SiMe3(NHSiMe3) adsorbed on aminated monoclinic HfO2(001), with 3.8 bridging NH2 and 3.8 bridging OH per nm², coverage 0.95 per nm², intact / r2SCAN+rVV10 (remark: the surface is metastable, as it has a lower form) / net atoms-in-molecules (Bader) charge on the adsorbate: -0.02 e / adsorption-induced vacuum level shift: 0.10 eV
CH₃CH(CH₂)CH₃-precovered (3.6 nm⁻²), Al-terminated Al₃Ta(110) with adsorbed Ta(CH₃)₃Cl₂, periodic surface cell of 1.4 square nanometres / rev-vdW-DF2 / net QTAIM charge on the adsorbate: -0.01 e / change in work function due to adsorption: -0.05 eV / wavenumber of the stiffest harmonic adsorbate mode: 3035 cm⁻¹
SiH₃SiHSiH₃ adsorbed at 9.6 CO nm⁻² precoverage on the Si-terminated tetragonal WSi₂(112) surface, periodic surface cell of 1.24 square nanometres / rev-vdW-DF2 (remark: the surface itself rearranges; the layer rearranges into a lower form than its reference; the layer has a lower arrangement that the search missed; the search may have missed a lower arrangement of the layer; may include a further rebuilding of the surface; the layer is metastable) / net QTAIM charge on the adsorbate: 0.29 e / change in work function due to adsorption: -0.08 eV / wavenumber of the stiffest harmonic adsorbate mode: 2183 cm⁻¹
BH₂ on B/Rh(211) at an B precoverage of 10.3 atoms/nm², periodic surface cell of 1.07 square nanometres / rev-vdW-DF2 / net QTAIM charge on the adsorbate: 0.02 e / change in work function due to adsorption: -0.01 eV / wavenumber of the stiffest harmonic adsorbate mode: 2503 cm⁻¹
adsorbed Al(CH₃)₃ on Mo(110) with preadsorbed N(CH₃)₂ at 4.5 per nm², periodic surface cell of 1.12 square nanometres / rev-vdW-DF2 / net QTAIM charge on the adsorbate: -0.01 e / change in work function due to adsorption: 0.15 eV / wavenumber of the stiffest harmonic adsorbate mode: 3005 cm⁻¹
IrCl(CO)3 adsorbed on Ir(111) precovered with 5.8 NH per nm², 1.03 nm² cell / rev-vdW-DF2 (remark: a bond is so stretched that an adsorbate may be little more than its pieces; the layer rearranges into a higher form than its reference, and a lower one may exist) / net QTAIM charge on the adsorbate: -0.58 e / change in work function due to adsorption: 1.07 eV / wavenumber of the stiffest harmonic adsorbate mode: 1995 cm⁻¹
AlI₃/Al₃Sc(111) (Al/Sc termination, Cp precoverage 3.0 nm⁻²), periodic surface cell of 2.03 square nanometres / rev-vdW-DF2 (remark: an adsorbed state may be short-lived; may include a further rebuilding of the surface) / net QTAIM charge on the adsorbate: -0.04 e / change in work function due to adsorption: 0.70 eV / wavenumber of the stiffest harmonic adsorbate mode: 381 cm⁻¹
BH₃ on Ru(0001) precovered with C5HF6O2 (hfac) at 1.3 per nm², 1.59 nm² cell, hfac: hexafluoroacetylacetonate / rev-vdW-DF2 / net QTAIM charge on the adsorbate: -0.25 e / change in work function due to adsorption: -0.06 eV / wavenumber of the stiffest harmonic adsorbate mode: 1843 cm⁻¹
SiH2Cl adsorbed on Si-terminated Mo3Si(110) precovered with 8.9 Si per nm², 1.35 nm² cell / rev-vdW-DF2 / net QTAIM charge on the adsorbate: -0.33 e / change in work function due to adsorption: 0.14 eV / wavenumber of the stiffest harmonic adsorbate mode: 2075 cm⁻¹
Al(CH₃) on the θ-CuAl₂(101) surface terminated by Al and Cu / rev-vdW-DF2 / net QTAIM charge on the adsorbate: 0.45 e / adsorbate-induced work function change, one adsorbate per 1.41 nm²: -0.07 eV / wavenumber of the stiffest harmonic adsorbate mode: 3019 cm⁻¹
atomic Al adsorbed on Al/Ru-terminated RuAl(110) / rev-vdW-DF2 / net QTAIM charge on the adsorbate: 0.94 e / adsorbate-induced work function change, one adsorbate per 1.01 nm²: -0.22 eV / wavenumber of the stiffest harmonic adsorbate mode: 296 cm⁻¹
Si2H6 adsorbed on Si-terminated CoSi2(111) precovered with 2.7 Me-amd per nm², 1.49 nm² cell, Me-amd: N,N'-dimethylacetamidinate / rev-vdW-DF2 (remark: the layer has a lower arrangement that the search missed) / net QTAIM charge on the adsorbate: -0.01 e / change in work function due to adsorption: 0.23 eV / wavenumber of the stiffest harmonic adsorbate mode: 2158 cm⁻¹